First-principles data

Calculations on an O atom (bonded to 1 In, 1 Ga and 2 Zn; 2.99 Å from the defect) at interstitial H (charge -1; as H on metal; nearest metals Ga at 1.7 Å, Zn at 1.9 Å, Ga at 2.4 Å, Ga at 2.6 Å and Ga at 3.2 Å) in amorphous InGaZnO4 (cooled at 3 K/ps) with LAK on r2SCAN geometries (remark: such values missed their lab check; a learned potential made the glass; usually not the lowest form at this charge) yield a C_Q (e²qQ/h) of ¹⁷O of -1.88 MHz.